HSE06 ΔSCF on r²SCAN+rVV10 geometries run on amorphous SiO2 after drying, with 1.4 free OH/nm² and exposed, strained Si centers, C atom (bonded to H and 2 C; C-C 1.37 to 1.41 Å) of intact adsorbed pyrrole, surface concentration Γ = 0.69 nm⁻² (remark: not checked against measurements; one small patch, and a learned potential made the glass; the surface is metastable, as it has a lower form) finished: core-level C 1s binding-energy shift (relative to C bonded to H and 2 C in gaseous pyrrole) = 1.53 eV
PBEsol ΔSCF on r²SCAN+rVV10 geometries run on (-111)-oriented monoclinic HfO2 after surface hydroxylation (2.3 × 10¹⁴ terminal and 2.3 × 10¹⁴ bridging OH groups/cm²), C atom (in C11H13Hf; bonded to 3 H and Hf) of the adsorbed product of the step O-H* + HfCp2Me2 → O-Hf(C5H5)2Me* + CH4, surface concentration Γ = 0.76 nm⁻² (remark: not checked against measurements; the product may have lower forms) finished: core-level C 1s binding-energy shift (relative to C bonded to 3 H and Hf in gaseous HfCp2Me2) = -0.38 eV
PBEsol ΔSCF on r²SCAN+rVV10 geometries run on Ru(0001), with a quarter layer of O in hcp hollows (2×2), C atom (bonded to O and Co, and to 3 Ru of the surface; one of 2 alike) of intact adsorbed CoCp(CO)2, coverage 0.99 per nm² (remark: not checked against measurements) finished: C 1s core-electron binding energy shift (ΔCEBE) relative to C bonded to O and Co in the free CpCo(CO)2 molecule, corrected by adding the adsorbate-free surface's work function = -1.97 eV
PBEsol ΔSCF on r²SCAN+rVV10 geometries run on Mo(110) with one threefold-site O atom per two top-layer Mo atoms (2×1 periodicity), C atom (in C4H10Ga; bonded to 2 H, C and Ga; one of 2 alike) of reacted GaEt3 (split into C4H10Ga (on O) and C2H5 (on Mo)), surface concentration Γ = 0.89 nm⁻² (remark: not checked against measurements; other products may be lower) finished: core-level C 1s binding-energy shift (relative to C bonded to 2 H, C and Ga in gaseous GaEt3, after adding the adsorbate-free surface's work function) = -0.38 eV
PBEsol ΔSCF on r²SCAN+rVV10 geometries run on uncovered (111) face of iridium, C atom (bonded to H, N and C, and to Ir of the surface; one of 2 alike) of intact adsorbed pyridine, surface concentration Γ = 0.98 nm⁻² (remark: not checked against measurements) finished: core-level C 1s binding-energy shift (relative to C bonded to H, N and C in gaseous pyridine, after adding the adsorbate-free surface's work function) = -0.81 eV
HSE06 ΔSCF on r²SCAN+rVV10 geometries run on Si(100)-(2×1), with one H on each dimer atom, C atom (in C7H10Ru; bonded to H, 2 C and Ru; one of 4 alike) of the adsorbed product of the step Si-H* + Ru(EtCp)(dmpd) → Si-Ru(EtCp)* + Hdmpd (dmpd = 2,4-dimethylpentadienyl), coverage 0.85 per nm² (remark: not checked against measurements; the product may have lower forms) finished: core-level C 1s binding-energy shift (relative to C bonded to H, 2 C and Ru in gaseous Ru(EtCp)(dmpd), 1.42, 1.43 and 2.20 Å from its heavy neighbours) = -0.07 eV
PBEsol ΔSCF on r²SCAN+rVV10 geometries run on clean α-Al2O3(0001) surface, C atom (bonded to 2 F and C, and to O of the surface) of intact adsorbed hexafluorobutadiene, surface concentration Γ = 0.73 nm⁻² (remark: not checked against measurements) finished: ΔBE(C 1s) vs. C bonded to 2 F and C in C4F6(g) = 0.53 eV
PBEsol ΔSCF on HSE06 geometries run on SiO2 on the {0001} faces of 4H-SiC (structural model 4), C atom (bonded to 1 N at 1.57 Å and 3 Si at 1.93 to 1.96 Å; bonded to the added N; 1.3 Å into the 4H-SiC from the interface at the Si face (0001) of 4H-SiC) at a C dangling bond (backed by three C, a C on a Si site of the top layer) with N in place of the C (charge 0; 0.9 Å into the 4H-SiC from the interface at the Si face (0001) of 4H-SiC) in a stack (remark: atoms' shifts narrowly missed their lab check; one small model of the interface) finished: ΔBE(C 1s) vs. the interior average of defect-free 4H-SiC = 1.31 eV, C 1s core-level shift in the initial-state approximation, relative to the average for atoms inside the 4H-SiC in the absence of the defect = 1.29 eV, final-state (FS) part of the carbon 1s photoemission line shift from the interior average of the 4H-SiC in the absence of the defect = 0.02 eV
r²SCAN ΔSCF on r²SCAN+rVV10 geometries run on bare RuAl(110), C atom (bonded to 3 H and C; one of 3 alike) of intact adsorbed AlEt3, coverage 1.00 per nm² (remark: not checked against measurements) finished: core-level C 1s binding-energy shift (relative to C bonded to 3 H and C in gaseous AlEt3, after adding the adsorbate-free surface's work function) = -1.49 eV, initial-state part of the C 1s shift (relative to C bonded to 3 H and C in gaseous AlEt3, after adding the adsorbate-free surface's work function) = 1.19 eV, final-state (screening) part of the C 1s shift (relative to C bonded to 3 H and C in gaseous AlEt3, after adding the adsorbate-free surface's work function) = -2.68 eV